- monoclinic PTO (PbTiO3) [C2/m, No. 12], (0 1 0) surface, 7.6 Å film: r2SCAN+rVV10 electron affinity 2.54 eV